Relaxed structures from a DFT study of NH3 adsorbed on Ru(10-15) precovered with 0.6 cymene per nm²

They can include metastable forms and reference structures, such as a clean host or a free molecule. Learned potentials proposed many of the starting structures, and made any amorphous part.

A slab (C10H17NRu100), relaxed in rev-vdW-DF2 with the first 50 atoms held:
128
Lattice="14.2115 0 0 -6.4626 11.9131 0 0 0 25" pbc="T T F"
Ru 7.378 0.919 6
Ru 6.086 3.301 6
Ru 4.793 5.684 6
Ru 3.501 8.067 6
Ru 2.208 10.449 6
Ru 0.273 0.148 6.134
Ru -1.02 2.53 6.134
Ru -2.312 4.913 6.134
Ru -3.605 7.296 6.134
Ru -4.897 9.678 6.134
Ru 4.793 1.058 6.803
Ru 3.501 3.441 6.803
Ru 2.208 5.824 6.803
Ru 0.916 8.206 6.803
Ru -0.377 10.589 6.803
Ru 11.899 0.287 6.937
Ru 10.607 2.67 6.937
Ru 9.314 5.053 6.937
Ru 8.022 7.435 6.937
Ru 6.729 9.818 6.937
Ru 2.208 1.198 7.607
Ru 0.916 3.581 7.607
Ru -0.377 5.963 7.607
Ru -1.669 8.346 7.607
Ru -2.962 10.729 7.607
Ru 9.314 0.427 7.741
Ru 8.022 2.81 7.741
Ru 6.729 5.192 7.741
Ru 5.437 7.575 7.741
Ru 4.144 9.957 7.741
Ru -0.377 1.338 8.411
Ru -1.669 3.72 8.411
Ru -2.962 6.103 8.411
Ru -4.254 8.485 8.411
Ru -5.547 10.868 8.411
Ru 6.729 0.567 8.544
Ru 5.437 2.949 8.544
Ru 4.144 5.332 8.544
Ru 2.852 7.714 8.544
Ru 1.559 10.097 8.544
Ru 11.25 1.477 9.214
Ru 9.957 3.86 9.214
Ru 8.665 6.242 9.214
Ru 7.372 8.625 9.214
Ru 6.08 11.008 9.214
Ru 4.144 0.706 9.348
Ru 2.852 3.089 9.348
Ru 1.559 5.471 9.348
Ru 0.267 7.854 9.348
Ru -1.026 10.237 9.348
Ru 8.669 1.625 10.012
Ru 7.381 4.002 10.012
Ru 6.084 6.386 10.006
Ru 4.792 8.771 10.008
Ru 3.502 11.15 10.012
Ru 1.57 0.849 10.126
Ru 0.278 3.234 10.111
Ru -1.012 5.615 10.123
Ru -2.308 7.999 10.121
Ru -3.6 10.379 10.121
Ru 6.081 1.762 10.798
Ru 4.785 4.143 10.798
Ru 3.496 6.522 10.797
Ru 2.206 8.906 10.797
Ru 0.908 11.288 10.797
Ru 13.172 0.991 10.947
Ru 11.889 3.348 10.944
Ru 10.581 5.757 10.941
Ru 9.313 8.135 10.935
Ru 8.006 10.496 10.953
Ru 3.475 1.887 11.647
Ru 0.897 6.652 11.647
Ru -0.403 9.035 11.649
Ru -1.693 11.424 11.65
Ru 10.582 1.115 11.724
Ru 9.296 3.503 11.732
Ru 2.187 4.27 11.654
Ru 7.994 5.87 11.714
Ru 6.693 8.271 11.716
Ru 5.416 10.65 11.719
Ru 0.865 2.028 12.34
Ru -0.422 4.392 12.338
Ru -1.679 6.761 12.319
Ru -2.953 9.201 12.327
Ru -4.301 11.58 12.33
Ru 7.97 1.24 12.476
Ru 6.677 3.627 12.474
Ru 5.38 6.006 12.474
Ru 4.094 8.391 12.475
Ru 2.798 10.773 12.477
Ru 12.58 2.205 13.132
Ru 11.308 4.588 13.073
Ru 7.426 11.751 13.089
Ru 5.484 1.432 13.236
Ru 4.197 3.815 13.237
Ru 2.902 6.204 13.237
Ru 10.035 6.964 13.154
Ru 1.607 8.584 13.235
Ru 8.697 9.348 13.162
Ru 0.32 10.966 13.239
H 10.954 0.855 14.75
H 7.486 6.525 14.78
H 5.836 8.468 14.827
H 6.312 10.91 14.762
C 8.302 7.242 14.907
N 11.511 1.693 14.969
C -3.869 9.07 15.024
C 7.934 8.632 15.13
H -3.045 9.792 15.053
H 10.851 2.438 15.215
C 9.596 6.741 15.249
C -3.522 7.662 15.184
H -1.366 7.861 15.151
C 9.021 9.552 15.297
H 9.723 5.717 15.608
H -1.943 6.246 15.619
C 6.512 8.901 15.594
C -2.151 7.323 15.707
C 6.169 10.377 15.737
H -5.333 10.566 15.671
H 12.115 1.499 15.773
H 5.105 10.497 15.995
H 6.779 10.875 16.509
H 6.403 7.092 16.832
H -2.067 7.61 16.771
C 6.24 8.175 16.924
H 5.197 8.333 17.237
H 6.901 8.555 17.72

A slab (C10H17NRu100), relaxed in rev-vdW-DF2 with the first 50 atoms held:
128
Lattice="14.2115 0 0 -6.4626 11.9131 0 0 0 25" pbc="T T F"
Ru 7.378 0.919 6
Ru 6.086 3.301 6
Ru 4.793 5.684 6
Ru 3.501 8.067 6
Ru 2.208 10.449 6
Ru 0.273 0.148 6.134
Ru -1.02 2.53 6.134
Ru -2.312 4.913 6.134
Ru -3.605 7.296 6.134
Ru -4.897 9.678 6.134
Ru 4.793 1.058 6.803
Ru 3.501 3.441 6.803
Ru 2.208 5.824 6.803
Ru 0.916 8.206 6.803
Ru -0.377 10.589 6.803
Ru 11.899 0.287 6.937
Ru 10.607 2.67 6.937
Ru 9.314 5.053 6.937
Ru 8.022 7.435 6.937
Ru 6.729 9.818 6.937
Ru 2.208 1.198 7.607
Ru 0.916 3.581 7.607
Ru -0.377 5.963 7.607
Ru -1.669 8.346 7.607
Ru -2.962 10.729 7.607
Ru 9.314 0.427 7.741
Ru 8.022 2.81 7.741
Ru 6.729 5.192 7.741
Ru 5.437 7.575 7.741
Ru 4.144 9.957 7.741
Ru -0.377 1.338 8.411
Ru -1.669 3.72 8.411
Ru -2.962 6.103 8.411
Ru -4.254 8.485 8.411
Ru -5.547 10.868 8.411
Ru 6.729 0.567 8.544
Ru 5.437 2.949 8.544
Ru 4.144 5.332 8.544
Ru 2.852 7.714 8.544
Ru 1.559 10.097 8.544
Ru 11.25 1.477 9.214
Ru 9.957 3.86 9.214
Ru 8.665 6.242 9.214
Ru 7.372 8.625 9.214
Ru 6.08 11.008 9.214
Ru 4.144 0.706 9.348
Ru 2.852 3.089 9.348
Ru 1.559 5.471 9.348
Ru 0.267 7.854 9.348
Ru -1.026 10.237 9.348
Ru 8.671 1.624 10.012
Ru 7.381 4 10.011
Ru 6.081 6.384 10.004
Ru 4.793 8.772 10.012
Ru 3.506 11.149 10.012
Ru 1.569 0.85 10.123
Ru 0.279 3.233 10.112
Ru -1.014 5.617 10.124
Ru -2.309 7.997 10.123
Ru -3.601 10.381 10.124
Ru 6.082 1.761 10.796
Ru 4.786 4.142 10.796
Ru 3.495 6.521 10.797
Ru 2.206 8.905 10.797
Ru 0.909 11.288 10.796
Ru 13.173 0.995 10.946
Ru 10.588 5.755 10.943
Ru 9.303 8.133 10.926
Ru 11.891 3.353 10.951
Ru 8.013 10.499 10.952
Ru 3.476 1.888 11.647
Ru 0.893 6.651 11.646
Ru -0.399 9.036 11.649
Ru -1.69 11.419 11.648
Ru 10.582 1.113 11.724
Ru 9.296 3.501 11.73
Ru 2.186 4.271 11.653
Ru 7.995 5.868 11.714
Ru 6.695 8.267 11.718
Ru 5.42 10.648 11.733
Ru 0.871 2.032 12.335
Ru -0.415 4.394 12.34
Ru -1.671 6.773 12.325
Ru -2.974 9.186 12.32
Ru -4.277 11.586 12.324
Ru 7.97 1.241 12.477
Ru 6.676 3.622 12.473
Ru 5.377 6.001 12.472
Ru 4.091 8.391 12.474
Ru 2.8 10.772 12.476
Ru 12.584 2.201 13.128
Ru 11.309 4.587 13.083
Ru 10.005 6.963 13.146
Ru 7.435 11.749 13.085
Ru 5.484 1.43 13.235
Ru 4.196 3.813 13.236
Ru 2.901 6.203 13.237
Ru 1.605 8.581 13.235
Ru 8.705 9.354 13.171
Ru 0.32 10.965 13.237
H 10.546 1.853 14.813
H 7.933 5.835 14.835
H 6.685 7.963 14.781
C 7.777 8.019 14.829
C 8.509 6.764 14.853
N 11.54 1.635 14.965
H 0.571 0.163 15.106
H 11.605 0.618 15.091
C -3.653 7.986 15.143
C -4.4 9.249 15.165
C 9.874 6.739 15.286
C 8.384 9.23 15.3
H -2.581 8.028 15.356
H -3.841 10.151 15.424
H 10.02 4.601 15.499
H 6.562 10.272 15.588
H -2.622 5.477 15.669
H 11.867 2.103 15.815
C 10.507 5.516 15.886
C 7.556 10.233 16.08
C -6.068 11.641 16.12
H -5.087 11.66 16.623
H 13.941 0.415 16.665
H 10.39 5.509 16.986
H 6.894 8.702 17.5
C 7.356 9.699 17.51
H 8.324 9.625 18.031
H 6.706 10.373 18.09

A slab (C10H17NRu100), relaxed in rev-vdW-DF2 with the first 50 atoms held:
128
Lattice="14.2115 0 0 -6.4626 11.9131 0 0 0 25" pbc="T T F"
Ru 7.378 0.919 6
Ru 6.086 3.301 6
Ru 4.793 5.684 6
Ru 3.501 8.067 6
Ru 2.208 10.449 6
Ru 0.273 0.148 6.134
Ru -1.02 2.53 6.134
Ru -2.312 4.913 6.134
Ru -3.605 7.296 6.134
Ru -4.897 9.678 6.134
Ru 4.793 1.058 6.803
Ru 3.501 3.441 6.803
Ru 2.208 5.824 6.803
Ru 0.916 8.206 6.803
Ru -0.377 10.589 6.803
Ru 11.899 0.287 6.937
Ru 10.607 2.67 6.937
Ru 9.314 5.053 6.937
Ru 8.022 7.435 6.937
Ru 6.729 9.818 6.937
Ru 2.208 1.198 7.607
Ru 0.916 3.581 7.607
Ru -0.377 5.963 7.607
Ru -1.669 8.346 7.607
Ru -2.962 10.729 7.607
Ru 9.314 0.427 7.741
Ru 8.022 2.81 7.741
Ru 6.729 5.192 7.741
Ru 5.437 7.575 7.741
Ru 4.144 9.957 7.741
Ru -0.377 1.338 8.411
Ru -1.669 3.72 8.411
Ru -2.962 6.103 8.411
Ru -4.254 8.485 8.411
Ru -5.547 10.868 8.411
Ru 6.729 0.567 8.544
Ru 5.437 2.949 8.544
Ru 4.144 5.332 8.544
Ru 2.852 7.714 8.544
Ru 1.559 10.097 8.544
Ru 11.25 1.477 9.214
Ru 9.957 3.86 9.214
Ru 8.665 6.242 9.214
Ru 7.372 8.625 9.214
Ru 6.08 11.008 9.214
Ru 4.144 0.706 9.348
Ru 2.852 3.089 9.348
Ru 1.559 5.471 9.348
Ru 0.267 7.854 9.348
Ru -1.026 10.237 9.348
Ru 8.672 1.618 10.008
Ru 7.379 4.003 10.008
Ru 6.086 6.388 10.008
Ru 4.799 8.768 10.011
Ru 3.502 11.155 10.011
Ru 1.572 0.85 10.11
Ru 0.275 3.233 10.123
Ru -1.013 5.611 10.12
Ru -2.308 8 10.12
Ru -3.601 10.378 10.124
Ru 6.078 1.758 10.799
Ru 4.785 4.139 10.798
Ru 3.498 6.521 10.796
Ru 2.2 8.905 10.795
Ru 0.91 11.292 10.795
Ru 13.182 0.966 10.942
Ru 9.3 8.115 10.949
Ru 7.998 10.523 10.94
Ru 11.872 3.371 10.951
Ru 10.601 5.752 10.959
Ru 0.9 6.655 11.644
Ru -0.396 9.038 11.647
Ru -1.697 11.417 11.649
Ru 10.587 1.119 11.735
Ru 3.478 1.888 11.652
Ru 9.295 3.49 11.712
Ru 2.182 4.267 11.65
Ru 7.993 5.888 11.711
Ru 6.712 8.263 11.736
Ru 5.414 10.646 11.725
Ru 0.874 2.01 12.338
Ru -0.4 4.379 12.327
Ru -1.661 6.808 12.317
Ru -3.009 9.192 12.331
Ru -4.302 11.553 12.338
Ru 7.972 1.238 12.473
Ru 6.676 3.62 12.474
Ru 5.381 6.013 12.471
Ru 4.095 8.39 12.473
Ru 2.8 10.775 12.474
Ru 12.61 2.196 13.079
Ru 8.714 9.371 13.079
Ru 7.411 11.73 13.131
Ru 5.485 1.427 13.236
Ru 4.186 3.819 13.236
Ru 11.279 4.567 13.162
Ru 2.9 6.202 13.234
Ru 9.998 6.979 13.163
Ru 1.626 8.593 13.236
Ru 0.314 10.961 13.234
H -0.643 7.167 14.319
H 7.754 3.684 14.716
H 6.184 10.151 14.924
N 6.352 11.164 14.958
H 5.433 11.622 14.951
H 0.216 5.011 15.145
H 7.086 5.306 15.093
C 10.38 4.315 15.19
C 9.242 5.177 15.189
C 7.88 4.59 15.345
C -2.51 4.868 15.326
C -2.318 6.276 15.3
C 9.42 6.583 15.26
C -3.464 7.139 15.264
H 10.217 3.252 15.387
C -0.927 6.871 15.375
H 8.564 7.205 15.531
H -3.339 8.188 15.526
H -1.69 4.219 15.632
H -1.447 8.98 15.72
C 0.148 5.881 15.819
H 1.133 6.376 15.796
H 6.844 11.4 15.825
C -0.857 8.174 16.18
H 0.186 8.524 16.216
H 7.736 4.26 16.39
H -0.033 5.524 16.846
H -1.207 8.022 17.214

A slab (C10H17NRu100), relaxed in rev-vdW-DF2 with the first 50 atoms held:
128
Lattice="14.2115 0 0 -6.4626 11.9131 0 0 0 25" pbc="T T F"
Ru 7.378 0.919 6
Ru 6.086 3.301 6
Ru 4.793 5.684 6
Ru 3.501 8.067 6
Ru 2.208 10.449 6
Ru 0.273 0.148 6.134
Ru -1.02 2.53 6.134
Ru -2.312 4.913 6.134
Ru -3.605 7.296 6.134
Ru -4.897 9.678 6.134
Ru 4.793 1.058 6.803
Ru 3.501 3.441 6.803
Ru 2.208 5.824 6.803
Ru 0.916 8.206 6.803
Ru -0.377 10.589 6.803
Ru 11.899 0.287 6.937
Ru 10.607 2.67 6.937
Ru 9.314 5.053 6.937
Ru 8.022 7.435 6.937
Ru 6.729 9.818 6.937
Ru 2.208 1.198 7.607
Ru 0.916 3.581 7.607
Ru -0.377 5.963 7.607
Ru -1.669 8.346 7.607
Ru -2.962 10.729 7.607
Ru 9.314 0.427 7.741
Ru 8.022 2.81 7.741
Ru 6.729 5.192 7.741
Ru 5.437 7.575 7.741
Ru 4.144 9.957 7.741
Ru -0.377 1.338 8.411
Ru -1.669 3.72 8.411
Ru -2.962 6.103 8.411
Ru -4.254 8.485 8.411
Ru -5.547 10.868 8.411
Ru 6.729 0.567 8.544
Ru 5.437 2.949 8.544
Ru 4.144 5.332 8.544
Ru 2.852 7.714 8.544
Ru 1.559 10.097 8.544
Ru 11.25 1.477 9.214
Ru 9.957 3.86 9.214
Ru 8.665 6.242 9.214
Ru 7.372 8.625 9.214
Ru 6.08 11.008 9.214
Ru 4.144 0.706 9.348
Ru 2.852 3.089 9.348
Ru 1.559 5.471 9.348
Ru 0.267 7.854 9.348
Ru -1.026 10.237 9.348
Ru 8.673 1.618 10.01
Ru 7.376 4.004 10.003
Ru 6.086 6.389 10.01
Ru 4.796 8.767 10.011
Ru 3.5 11.156 10.011
Ru 1.57 0.85 10.112
Ru 0.281 3.233 10.123
Ru -1.014 5.614 10.123
Ru -2.308 7.997 10.124
Ru -3.601 10.381 10.127
Ru 6.08 1.762 10.797
Ru 4.79 4.139 10.798
Ru 3.499 6.523 10.797
Ru 2.201 8.905 10.797
Ru 0.91 11.293 10.797
Ru 11.881 3.373 10.934
Ru 10.599 5.755 10.922
Ru 8.004 10.524 10.944
Ru 13.183 0.973 10.95
Ru 9.304 8.115 10.952
Ru 2.189 4.27 11.646
Ru -0.4 9.04 11.65
Ru -1.694 11.419 11.647
Ru 10.586 1.119 11.73
Ru 3.478 1.887 11.655
Ru 9.281 3.487 11.717
Ru 7.991 5.888 11.726
Ru 0.891 6.653 11.65
Ru 6.71 8.265 11.73
Ru 5.411 10.644 11.719
Ru 0.877 2.012 12.339
Ru -0.376 4.379 12.322
Ru -1.675 6.813 12.326
Ru -2.997 9.211 12.331
Ru -4.308 11.558 12.342
Ru 7.971 1.243 12.474
Ru 6.676 3.626 12.474
Ru 5.388 6.009 12.474
Ru 4.092 8.391 12.475
Ru 2.8 10.774 12.475
Ru 12.598 2.203 13.081
Ru 11.298 4.566 13.126
Ru 8.704 9.36 13.082
Ru 7.409 11.732 13.129
Ru 5.489 1.434 13.236
Ru 4.194 3.821 13.237
Ru 2.899 6.201 13.234
Ru 10.015 6.972 13.167
Ru 1.613 8.583 13.238
Ru 0.314 10.962 13.236
H 5.317 11.606 14.799
H 9.027 3.878 14.935
H 6.136 10.184 14.94
N 6.256 11.203 14.916
C 9.783 4.667 14.969
C -2.581 6.745 14.974
H -1.819 7.53 15.049
C -2.124 5.362 15.058
C 9.323 6.042 15.07
H 8.1 8.787 15.063
H -1.061 5.185 15.245
H 8.257 6.206 15.242
C 11.135 4.312 15.264
C 10.275 7.094 15.306
H 12.512 2.635 15.384
H 10.758 2.207 15.53
H -3.612 9.168 15.63
C 11.52 2.959 15.788
H 6.656 11.521 15.804
C -4.206 8.359 16.097
C 8.538 8.777 16.096
H 8.421 9.781 16.531
H 7.911 8.073 16.667
H 11.637 2.972 16.888
C -3.714 8.174 17.544
H -2.646 7.916 17.568
H 9.938 7.366 18.043
H -3.854 9.1 18.122

A slab (C10H14Ru100), relaxed in rev-vdW-DF2 with the first 50 atoms held:
124
Lattice="14.2115 0 0 -6.4626 11.9131 0 0 0 25" pbc="T T F"
Ru 7.378 0.919 6
Ru 6.086 3.301 6
Ru 4.793 5.684 6
Ru 3.501 8.067 6
Ru 2.208 10.449 6
Ru 0.273 0.148 6.134
Ru -1.02 2.53 6.134
Ru -2.312 4.913 6.134
Ru -3.605 7.296 6.134
Ru -4.897 9.678 6.134
Ru 4.793 1.058 6.803
Ru 3.501 3.441 6.803
Ru 2.208 5.824 6.803
Ru 0.916 8.206 6.803
Ru -0.377 10.589 6.803
Ru 11.899 0.287 6.937
Ru 10.607 2.67 6.937
Ru 9.314 5.053 6.937
Ru 8.022 7.435 6.937
Ru 6.729 9.818 6.937
Ru 2.208 1.198 7.607
Ru 0.916 3.581 7.607
Ru -0.377 5.963 7.607
Ru -1.669 8.346 7.607
Ru -2.962 10.729 7.607
Ru 9.314 0.427 7.741
Ru 8.022 2.81 7.741
Ru 6.729 5.192 7.741
Ru 5.437 7.575 7.741
Ru 4.144 9.957 7.741
Ru -0.377 1.338 8.411
Ru -1.669 3.72 8.411
Ru -2.962 6.103 8.411
Ru -4.254 8.485 8.411
Ru -5.547 10.868 8.411
Ru 6.729 0.567 8.544
Ru 5.437 2.949 8.544
Ru 4.144 5.332 8.544
Ru 2.852 7.714 8.544
Ru 1.559 10.097 8.544
Ru 11.25 1.477 9.214
Ru 9.957 3.86 9.214
Ru 8.665 6.242 9.214
Ru 7.372 8.625 9.214
Ru 6.08 11.008 9.214
Ru 4.144 0.706 9.348
Ru 2.852 3.089 9.348
Ru 1.559 5.471 9.348
Ru 0.267 7.854 9.348
Ru -1.026 10.237 9.348
Ru 8.674 1.618 10.01
Ru 7.374 4.003 10.003
Ru 6.087 6.389 10.011
Ru 4.796 8.772 10.012
Ru 3.506 11.153 10.012
Ru 1.571 0.851 10.111
Ru 0.28 3.234 10.121
Ru -1.015 5.613 10.123
Ru -2.309 7.997 10.124
Ru -3.599 10.38 10.123
Ru 6.079 1.76 10.797
Ru 4.789 4.14 10.798
Ru 3.497 6.523 10.797
Ru 2.202 8.905 10.796
Ru 0.909 11.291 10.797
Ru 13.174 0.977 10.944
Ru 11.883 3.369 10.939
Ru 10.597 5.753 10.921
Ru 8.003 10.511 10.937
Ru 9.302 8.119 10.956
Ru 2.188 4.268 11.648
Ru 0.89 6.65 11.649
Ru -0.403 9.038 11.65
Ru -1.695 11.42 11.649
Ru 10.585 1.118 11.733
Ru 3.477 1.886 11.652
Ru 9.282 3.486 11.715
Ru 7.989 5.887 11.723
Ru 6.709 8.264 11.732
Ru 5.413 10.646 11.748
Ru 0.88 2.016 12.329
Ru -0.381 4.38 12.324
Ru -1.678 6.81 12.323
Ru -2.998 9.207 12.331
Ru -4.3 11.558 12.332
Ru 7.968 1.242 12.472
Ru 6.674 3.625 12.473
Ru 5.387 6.006 12.473
Ru 4.091 8.389 12.474
Ru 2.798 10.774 12.473
Ru 12.602 2.181 13.092
Ru 11.296 4.57 13.124
Ru 8.693 9.375 13.089
Ru 7.416 11.734 13.087
Ru 5.489 1.433 13.237
Ru 4.194 3.82 13.237
Ru 2.897 6.201 13.234
Ru 10.01 6.967 13.162
Ru 1.608 8.58 13.236
Ru 0.314 10.96 13.235
H 9.01 3.83 14.892
C 9.748 4.636 14.94
H 7.951 8.711 14.932
C 9.255 6 15.033
C -2.671 6.76 15.019
C -2.181 5.386 15.077
H -1.931 7.562 15.119
H 8.18 6.14 15.167
C 11.102 4.309 15.257
H -1.119 5.229 15.28
C 10.171 7.07 15.315
H 12.52 2.663 15.379
H 10.778 2.184 15.473
H -3.768 9.149 15.649
C 11.509 2.955 15.76
C 8.357 8.736 15.981
C -4.384 8.335 16.077
H 8.192 9.744 16.382
H 7.705 8.035 16.529
H 11.603 2.945 16.861
C -3.986 8.161 17.554
H -2.915 7.93 17.652
H 9.654 7.34 18.014
H -4.191 9.082 18.12
